crystal & space group & functional & remark & result \\
\hline
strontium rhodium boride SrRh$_{12}$B$_{6}$ & No. 166 & r2SCAN & - & average Sr Bader charge 1.46 e; average Rh Bader charge -0.14 e; average B Bader charge 0.03 e \\
Pa$_{2}$N$_{3}$F & No. 12 & r2SCAN & - & average volume per atom 13.6 A^3/atom \\
chalcopyrite silver aluminum telluride & - & r2SCAN+rVV10 & - & main component V$_{zz}$ of the EFG tensor at Ag 2.68 ×10²¹ V/m²; electric field gradient asymmetry η at the silver nucleus 0.00; main component V$_{zz}$ of the EFG tensor at Al -0.05 ×10²¹ V/m²; electric field gradient asymmetry η at the aluminum nucleus 0.00; magnitude of the Al quadrupole coupling constant 0.177 MHz; Al NQR frequency ν$_{NQR}$ (highest line) 0.053 MHz \\
Ba-In compound Ba$_{5}$In$_{4}$ & No. 12 & r2SCAN & - & ε″ (interband, 3 eV) 9.0; ε″ (interband, 5 eV) 3.5 \\
La-Au-Ga-Al compound La$_{2}$Au$_{4}$Ga$_{3}$Al & No. 115 & r2SCAN & - & density of states at the Fermi level 0.53 per eV per atom \\
La-Ni-Zn compound La$_{3}$Ni$_{2}$Zn$_{4}$ & No. 12 & r2SCAN & - & minimum Ni–Zn interatomic distance 2.51 Å; minimum La–Zn interatomic distance 3.05 Å; minimum La–Ni interatomic distance 3.06 Å \\
HgBeTe2 & Pna21, No. 33 & r2SCAN+rVV10 & - & C11 83.2 GPa; C12 37.7 GPa; C13 26.8 GPa; C22 87.5 GPa; C23 28.7 GPa; C33 106 GPa \\
C13H11N7O3 & P2/c & r2SCAN & - & r2SCAN-calculated gap in the absence of spin-orbit effects 1.97 eV \\
Ti-Cr-Al compound TiCrAl & No. 38 & r2SCAN & - & 3d-projected local density of states at the Fermi level per eV per titanium atom 0.94; 3d-projected local density of states at the Fermi level per eV per chromium atom 0.53; 3p-projected local density of states at the Fermi level per eV per aluminum atom 0.21 \\
Ba4IrAg2 & C2/m & r2SCAN & - & 5p orbital population per Ba atom (occupied states) 6.0; DOS-weighted average of E − E$_{F}$ over occupied Ba 5p states -14.03 eV; 5d orbital population per Ir atom (occupied states) 8.9; DOS-weighted average of E − E$_{F}$ over occupied Ir 5d states -1.68 eV; 4d orbital population per Ag atom (occupied states) 9.9; DOS-weighted average of E − E$_{F}$ over occupied Ag 4d states -4.83 eV \\
Ti-Zn-In compound Ti$_{3}$ZnIn & No. 12 & r2SCAN & - & bulk elastic modulus 103 GPa \\
L10 VPt & - & r2SCAN & - & 3d orbital population per V atom (occupied states) 3.9; DOS-weighted average of E − E$_{F}$ over occupied V 3d states -1.89 eV; 5d orbital population per Pt atom (occupied states) 8.8; DOS-weighted average of E − E$_{F}$ over occupied Pt 5d states -4.38 eV \\
MgIrPtGa & F-43m & r2SCAN & - & plasma frequency ω$_{p}$ 5.47 eV; r.m.s. Fermi speed 6.61 ×10⁵ m/s; resistivity–mean free path product (ρλ) 14.1 ×10⁻¹⁶ Ω m² \\
Mg2AgIn3 & Pmm2 & r2SCAN & - & average Bader volume per Mg atom 8.2 Å³; average Bader volume per Ag atom 27.3 Å³; average Bader volume per In atom 31.0 Å³ \\
Fe-Rh-Al compound FeRh$_{4}$Al$_{3}$ & No. 123 & r2SCAN & metallic, and in good metals electrons carry most of the heat & Pugh ratio (K/G) 1.92; compressional wave velocity 6.52 km/s; S-wave velocity V$_{S}$ 3.62 km/s; mean sound velocity v$_{m}$ 4.03 km/s; Debye temperature θ$_{D}$ 507 K; minimum lattice thermal conductivity κ$_{min}$ 1.4 W/m-K \\
Pd2GaSb & P21/c & r2SCAN & - & 4d orbital population per Pd atom (occupied states) 9.3; DOS-weighted average of E − E$_{F}$ over occupied Pd 4d states -3.70 eV; 4s orbital population per Ga atom (occupied states) 1.2; DOS-weighted average of E − E$_{F}$ over occupied Ga 4s states -6.72 eV; 4p orbital population per Ga atom (occupied states) 2.0; DOS-weighted average of E − E$_{F}$ over occupied Ga 4p states -3.71 eV \\
Ti2Nb3B6 & Cmmm & r2SCAN & - & ε′(633 nm) 2.8; imaginary part of the dielectric function at 633 nm 19 \\
Hf$_{3}$GeAs$_{2}$ & No. 71 & r2SCAN & - & average volume per atom 19.8 A^3/atom \\
vanadium manganese boride V$_{2}$MnB$_{2}$ & No. 71 & r2SCAN & - & magnitude of the Mn quadrupole coupling constant 11.1 MHz; Mn NQR frequency ν$_{NQR}$ (highest line) 3.25 MHz; main component V$_{zz}$ of the EFG tensor at B 0.21 ×10²¹ V/m²; electric field gradient asymmetry η at the boron nucleus 0.58; magnitude of the B quadrupole coupling constant 0.210 MHz; B NQR frequency ν$_{NQR}$ (highest line) 0.111 MHz \\
CaCu4P2 & P42/mnm & r2SCAN & - & plasma frequency ω$_{p}$ 3.04 eV; r.m.s. Fermi speed 5.52 ×10⁵ m/s; resistivity–mean free path product (ρλ) 31.0 ×10⁻¹⁶ Ω m²; ω$_{p}$,min 2.47 eV; largest principal plasma frequency 3.94 eV; ρλ product along the best axis 18.9 ×10⁻¹⁶ Ω m² \\
lanthanum manganese aluminum selenide La$_{12}$Mn$_{3}$Al$_{4}$Se$_{28}$ & No. 1 & r2SCAN+rVV10 & - & hull distance 12 meV per atom; cohesive energy per atom 5.10 eV/atom; density 5.64 g/cm³ \\
magnesium mercury sulfide MgHgS$_{2}$ & No. 160 & r2SCAN & - & C11 88.7 GPa; C12 48.0 GPa; C13 40.9 GPa; C33 91.5 GPa; C44 14.9 GPa; C14 -7.8 GPa \\
LaCoIrGe2 & I-4m2 & r2SCAN & metallic, and in good metals electrons carry most of the heat & electronic thermal conductivity κ$_{e}$ at room temperature estimated using the Wiedemann-Franz law 39 W/m-K; Pugh ratio (K/G) 2.04; compressional wave velocity 4.45 km/s; S-wave velocity V$_{S}$ 2.43 km/s; mean sound velocity v$_{m}$ 2.71 km/s; Debye temperature θ$_{D}$ 306 K; minimum lattice thermal conductivity κ$_{min}$ 0.75 W/m-K \\
Cs3RbK2H6 & C2/m, No. 12 & r2SCAN with spin–orbit coupling & - & magnitude of the valence-band spin splitting 0.00 meV; α (VB spin splitting) 0.00 eV Å; SOC-induced conduction-band spin splitting 0.00 meV; spin-splitting strength α in the conduction band 0.00 eV Å \\
strontium manganese titanium oxide Sr$_{3}$MnTi$_{2}$O$_{9}$ & No. 164 & r2SCAN+U & - & band-gap shift per unit pressure 38.1 meV/GPa; calculated ∂E$_{g}$/∂(ln V) -7.18 eV; calculated a$_{V}$ (lowest direct gap) -7.14 eV; d ln M/d ln V 0.49; bulk modulus B 188 GPa \\
copper gold arsenide Cu$_{5}$Au$_{6}$As & No. 71 & r2SCAN & - & average imaginary part of the interband relative permittivity (800–2500 nm) 60 \\
Rh-Zn-Sn compound Rh$_{2}$ZnSn$_{4}$ & No. 166 & r2SCAN & - & ε′(633 nm) -2.4; imaginary part of the dielectric function at 633 nm 13 \\
V5P6O24Te & P1 & r2SCAN+U & - & N(E$_{F}$) with SOC 0.24 per eV per atom \\
Tl$_{2}$SnClF$_{5}$ & No. 107 & HSE06 & - & calculated minimum direct band gap 5.16 eV; calculated band gap including spin-orbit coupling 4.73 eV; calculated smallest direct gap including spin–orbit coupling (SOC) 4.98 eV \\
holmium oxysulfide (Ho$_{2}$O$_{2}$S) & No. 164 & r2SCAN & - & 5d orbital population per Ho atom (occupied states) 1.4; occupied Ho 5d band centre relative to the VBM -3.07 eV; 2p orbital population per O atom (occupied states) 4.9; occupied O 2p band centre relative to the VBM -2.76 eV; 3p orbital population per S atom (occupied states) 4.8; occupied S 3p band centre relative to the VBM -1.58 eV \\
Li3Mg2RuO6 & C2/m & HSE06 & - & calculated minimum direct band gap 2.92 eV \\
lithium cerium manganese chloride Li$_{2}$CeMnCl$_{8}$ & No. 10 & r2SCAN+U+rVV10 & - & spin splitting between the valence band edges 0.79 eV; absolute difference between majority- and minority-spin CBM energies 0.05 eV \\